First-principles data

According to DFT-r2SCAN, polar orthorhombic (Pca21) HfO2 with Sc on 6.25% of the cation sites and compensating vacancies on 1.56% of the O sites ((111) thin film, in-plane biaxial strain -1%, one Hf30Sc2O63 quasirandom supercell, homogeneous ferroelectric switching with the path passing through the tetragonal polymorph) (remark: not checked against measurements) has a switching barrier of 64.9 meV per formula unit, an energy of the reversed state relative to the start, with the dopants left in place of 4.6 meV per formula unit and a spontaneous polarization (half the charge switched along c) of 50.5 μC/cm². According to DFT-PBEsol, polar orthorhombic (Pca21) Hf0.5Zr0.5O2 with Ga on 12.5% of the cation sites and compensating vacancies on 3.12% of the O sites ((001) film at 0% biaxial strain, one quasi-random Hf14Zr14Ga4O62 cell, uniform polarization reversal with oxygen crossing the cation planes, through Pbcm) (remark: not checked against measurements; includes an atom's hop to another site) has a switching barrier of 143.9 meV per formula unit, an energy of the reversed state relative to the start, with the dopants left in place of 16.7 meV per formula unit and a spontaneous polarization (half the charge switched along c) of 75.6 μC/cm². According to HSE06 on r²SCAN+rVV10 geometries, polar orthorhombic (Pca21) Hf0.5Zr0.5O2 with Be on 3.12% of the cation sites and compensating vacancies on 1.56% of the O sites ((111)-oriented film at -2% biaxial strain, single Zr16Hf15BeO63 special quasirandom structure, lowest unconstrained polarization-switching path found for 32 formula units) (remark: not checked against measurements) has a switching barrier of 17.2 meV per formula unit. At the HSE06 on r²SCAN+rVV10 geometries level, cation-codoped polar orthorhombic ZrO2 containing Al (6.25% of cation sites) and Ta (6.25% of cation sites) ((001)-oriented film at 0% biaxial strain, single Zr28Al2Ta2O64 special quasirandom structure, lowest unconstrained polarization-switching path found for 32 formula units) (remark: not checked against measurements) shows a switching barrier of 17.6 meV per formula unit. At the DFT (LDA) level, vacancy-compensated Na-doped wurtzite Zn0.67Mg0.33O (Na on 8.33% of cation sites, vacancies on 4.17% of O sites) (zero stress, one Zn28Mg16Na4O46 SQS supercell, coherent switching path through the planar layered-hexagonal structure) (remark: not checked against measurements) shows a switching barrier of 49.4 meV per formula unit, an energy of the reversed state relative to the start, with the dopants left in place of 12.8 meV per formula unit and a spontaneous polarization (half the charge switched along c) of 74.9 μC/cm². At the r²SCAN+rVV10 level, Zr-doped wurtzite Al0.75Sc0.25N with Zr on 6.25% of cation sites and charge-compensating vacancies on 2.08% of cation sites (-1% biaxially strained (0001) film, disorder represented by a single Al32Sc12Zr3N48 SQS, concerted polarization flip through the flat-layered hexagonal structure) (remark: not checked against measurements) shows a switching barrier of 259.9 meV per formula unit, an energy of the reversed state relative to the start, with the dopants left in place of 9.9 meV per formula unit and a spontaneous polarization (half the charge switched along c) of 108.3 μC/cm². According to r²SCAN+rVV10, polar orthorhombic (Pca21) Hf0.25Zr0.75O2 with Mg on 6.25% of the cation sites and compensating vacancies on 3.12% of the O sites (zero pressure, single Zr23Hf7Mg2O62 SQS realization, uniform (no nucleation or domain walls) switching through the tetragonal phase) (remark: not checked against measurements) has a switching barrier of 23.5 meV per formula unit, an energy of the reversed state relative to the start, with the dopants left in place of 5.9 meV per formula unit and a spontaneous polarization (half the charge switched along c) of 45.1 μC/cm². At the DFT-PBEsol level, wurtzite GaN with Mg on 8.33% of the cation sites and Zr on 8.33% of the cation sites ((0001) film at 0% biaxial strain, one quasi-random Ga40Mg4Zr4N48 cell, uniform polarization reversal through the layered hexagonal structure) (remark: not checked against measurements) shows a switching barrier of 412.2 meV per formula unit, an energy of the reversed state relative to the start, with the dopants left in place of 3.0 meV per formula unit and a spontaneous polarization (half the charge switched along c) of 125.7 μC/cm². At the DFT-PBEsol level, Zn and Zr co-doped wurtzite AlN (16.7% and 16.7% of cation sites, respectively) ((0001)-oriented film at +3% biaxial strain, single Al32Zn8Zr8N48 special quasirandom structure, lowest unconstrained polarization-switching path found for 48 formula units) (remark: not checked against measurements) shows a switching barrier of 54.3 meV per formula unit. At the DFT-PBEsol level, polar orthorhombic (Pca21) Hf0.5Zr0.5O2 with Lu on 6.25% of the cation sites and compensating vacancies on 1.56% of the O sites ((111) film at -2% biaxial strain, one quasi-random Hf15Zr15Lu2O63 cell, lowest unconstrained path found for polarization reversal in 32 formula units) (remark: not checked against measurements) shows a switching barrier of 31.0 meV per formula unit. According to DFT (LDA), Sr and Sn co-doped wurtzite GaN (16.7% and 16.7% of cation sites, respectively) (zero stress, single Ga32Sr8Sn8N48 SQS, lowest-energy unconstrained switching path found, 48 f.u. reversed) (remark: not checked against measurements) has a switching barrier of 68.4 meV per formula unit. At the DFT-r2SCAN level, polar orthorhombic (Pca21) Hf0.5Zr0.5O2 with Al on 6.25% of the cation sites and compensating vacancies on 1.56% of the O sites ((001)-oriented film at +1% biaxial strain, single Hf15Zr15Al2O63 special quasirandom structure, lowest unconstrained polarization-switching path found for 32 formula units) (remark: not checked against measurements; the path passes a structure below both polar states) shows a switching barrier of 12.0 meV per formula unit. According to DFT (LDA), polar orthorhombic (Pca21) ZrO2 with Zn on 3.12% of the cation sites and compensating vacancies on 1.56% of the O sites ((001) thin film, in-plane biaxial strain -2%, one Zr31ZnO63 quasirandom supercell, homogeneous ferroelectric switching with the path passing through the tetragonal polymorph) (remark: not checked against measurements) has a switching barrier of 25.4 meV per formula unit, an energy of the reversed state relative to the start, with the dopants left in place of 9.2 meV per formula unit and a spontaneous polarization (half the charge switched along c) of 56.7 μC/cm². At the r²SCAN+rVV10 level, polar orthorhombic (Pca21) HfO2 with Gd on 12.5% of the cation sites and compensating vacancies on 3.12% of the O sites ((001) thin film, in-plane biaxial strain -2%, one Hf28Gd4O62 quasirandom supercell, homogeneous ferroelectric switching with the path passing through the tetragonal polymorph) (remark: not checked against measurements) shows a switching barrier of 46.6 meV per formula unit, an energy of the reversed state relative to the start, with the dopants left in place of 43.6 meV per formula unit and a spontaneous polarization (half the charge switched along c) of 40.7 μC/cm². According to DFT (LDA), polar orthorhombic (Pca21) HfO2 with Mg on 3.12% of the cation sites and compensating vacancies on 1.56% of the O sites ((001)-oriented film at +2% biaxial strain, single Hf31MgO63 special quasirandom structure, lowest unconstrained polarization-switching path found for 32 formula units) (remark: not checked against measurements; the path passes a structure below both polar states; its saddle is one of uniform reversal) has a switching barrier of 23.7 meV per formula unit. According to DFT-r2SCAN, cation-codoped polar orthorhombic ZrO2 containing Ca (6.25% of cation sites) and Nb (12.5% of cation sites) (zero pressure, single Zr26Nb4Ca2O64 SQS realization, uniform (no nucleation or domain walls) switching through the tetragonal phase) (remark: not checked against measurements) has a switching barrier of 31.3 meV per formula unit, an energy of the reversed state relative to the start, with the dopants left in place of -14.1 meV per formula unit and a spontaneous polarization (half the charge switched along c) of 49.4 μC/cm². At the DFT-r2SCAN level, Li and P co-doped wurtzite GaN (8.33% and 8.33% of cation sites, respectively) (zero stress, single Ga40Li4P4N48 SQS, lowest-energy unconstrained switching path found, 48 f.u. reversed) (remark: not checked against measurements) shows a switching barrier of 73.2 meV per formula unit. According to HSE06 on r²SCAN+rVV10 geometries, polar orthorhombic (Pca21) HfO2 with Y on 6.25% of the cation sites and compensating vacancies on 1.56% of the O sites ((111) film, -3% biaxial strain, Hf30Y2O63 SQS cell, homogeneous polarization switching with polar and spacer layers interchanged) (remark: not checked against measurements) has a switching barrier of 37.0 meV per formula unit. According to r²SCAN+rVV10, polar orthorhombic (Pca21) HfO2 with Sc on 12.5% of the cation sites and compensating vacancies on 3.12% of the O sites ((001)-oriented film at -2% biaxial strain, single Hf28Sc4O62 special quasirandom structure, lowest unconstrained polarization-switching path found for 32 formula units) (remark: not checked against measurements; the path passes a structure below both polar states) has a switching barrier of 26.1 meV per formula unit. At the DFT (LDA) level, wurtzite GaN with Sr on 8.33% of the cation sites and Si on 8.33% of the cation sites (stress-free, one quasi-random Ga40Sr4Si4N48 cell, uniform polarization reversal through the layered hexagonal structure) (remark: not checked against measurements) shows a switching barrier of 437.9 meV per formula unit, an energy of the reversed state relative to the start, with the dopants left in place of -0.5 meV per formula unit and a spontaneous polarization (half the charge switched along c) of 133.3 μC/cm². At the HSE06 on r²SCAN+rVV10 geometries level, Hf-doped wurtzite Al0.75Sc0.25N with Hf on 6.25% of cation sites and charge-compensating vacancies on 2.08% of cation sites (-3% biaxially strained (0001) film, disorder represented by a single Al32Sc12Hf3N48 SQS, concerted polarization flip through the flat-layered hexagonal structure) (remark: not checked against measurements) shows a switching barrier of 386.9 meV per formula unit. According to DFT-PBEsol, polar orthorhombic (Pca21) HfO2 with Y on 12.5% of the cation sites and compensating vacancies on 3.12% of the O sites ((001)-oriented film at +2% biaxial strain, single Hf28Y4O62 special quasirandom structure, lowest unconstrained polarization-switching path found for 32 formula units) (remark: not checked against measurements) has a switching barrier of 34.1 meV per formula unit. At the DFT (LDA) level, Sn-doped polar orthorhombic Hf0.5Zr0.5O2 (Pca2₁) with Sn on 6.25% of cation sites ((111) thin film, in-plane biaxial strain -2%, one Hf15Zr15Sn2O64 quasirandom supercell, homogeneous ferroelectric switching with the path passing through the tetragonal polymorph) (remark: not checked against measurements) shows a switching barrier of 44.8 meV per formula unit, an energy of the reversed state relative to the start, with the dopants left in place of -1.3 meV per formula unit and a spontaneous polarization (half the charge switched along c) of 59.4 μC/cm². At the DFT-PBEsol level, Ce-doped polar orthorhombic Hf0.5Zr0.5O2 (Pca2₁) with Ce on 12.5% of cation sites ((111) thin film, in-plane biaxial strain 0%, one Hf14Zr14Ce4O64 quasirandom supercell, homogeneous ferroelectric switching with the path passing through the tetragonal polymorph) (remark: not checked against measurements) shows a switching barrier of 37.7 meV per formula unit, an energy of the reversed state relative to the start, with the dopants left in place of 3.5 meV per formula unit and a spontaneous polarization (half the charge switched along c) of 48.5 μC/cm². At the r²SCAN+rVV10 level, ZrO2 in space group Pca2₁ (No. 29) (film orientation (011), biaxial strain +2%, switching mode uniform, path via tetragonal) (remark: not checked against measurements) shows a switching barrier of 43.6 meV per formula unit, a spontaneous polarization (half the charge switched along c) of 47.7 μC/cm² and a spontaneous polarization (normal to the film) of 33.0 μC/cm². According to HSE06 on r²SCAN+rVV10 geometries, Hf0.5Zr0.5O2 in space group Pca2₁ (No. 29) ((011) film, 0% biaxial strain, Hf16Zr16O64 SQS cell, homogeneous polarization switching with polar and spacer layers interchanged) (remark: not checked against measurements) has a switching barrier of 61.0 meV per formula unit. According to HSE06 on r²SCAN+rVV10 geometries, w-AlN:Sb with Sb at 8.33% of cation sites (zero stress, single Al44Sb4N48 SQS, lowest-energy unconstrained switching path found, 48 f.u. reversed) (remark: not checked against measurements; may not be the barrier out of the starting state; the saddle is unconfirmed) has a switching barrier of 76.2 meV per formula unit. According to DFT-r2SCAN, polar orthorhombic (Pca21) ZrO2 with Sr on 6.25% of the cation sites and Mo on 6.25% of the cation sites (stress-free, one quasi-random Zr28Sr2Mo2O64 cell, uniform polarization reversal through the tetragonal structure) (remark: not checked against measurements; probably an upper bound) has a switching barrier of 2.1 meV per formula unit. At the DFT-PBEsol level, Mg and Si co-doped wurtzite GaN (16.7% and 16.7% of cation sites, respectively) (-2% biaxially strained (0001) film, disorder represented by a single Ga32Mg8Si8N48 SQS, concerted polarization flip through the flat-layered hexagonal structure) (remark: not checked against measurements) shows a switching barrier of 591.4 meV per formula unit, an energy of the reversed state relative to the start, with the dopants left in place of 2.3 meV per formula unit and a spontaneous polarization (half the charge switched along c) of 142.6 μC/cm². According to HSE06 on r²SCAN+rVV10 geometries, cation-codoped polar orthorhombic Hf0.5Zr0.5O2 containing Al (6.25% of cation sites) and W (3.12% of cation sites) (mechanically free, single SQS configuration Zr15Hf14Al2WO64, uniform polarization flip, spacer layers turn polar and polar layers turn into spacers) (remark: not checked against measurements; may be too low, as this method's own top may lie elsewhere; another path to the same state is lower) has a switching barrier of 9.6 meV per formula unit. According to DFT-PBEsol, polar orthorhombic (Pca21) HfO2 with La on 6.25% of the cation sites and V on 6.25% of the cation sites (stress-free, one quasi-random Hf28La2V2O64 cell, lowest unconstrained path found for polarization reversal in 32 formula units) (remark: not checked against measurements; the path passes a structure below both polar states) has a switching barrier of 8.2 meV per formula unit. According to DFT (LDA), polar orthorhombic (Pca21) ZrO2 with Ga on 6.25% of the cation sites and compensating vacancies on 1.56% of the O sites ((111) film at -1% biaxial strain, one quasi-random Zr30Ga2O63 cell, uniform polarization reversal with oxygen crossing the cation planes, through Pbcm) (remark: not checked against measurements; the polar phase is strongly distorted) has a switching barrier of 115.6 meV per formula unit, an energy of the reversed state relative to the start, with the dopants left in place of 8.2 meV per formula unit and a spontaneous polarization (half the charge switched along c) of 75.6 μC/cm².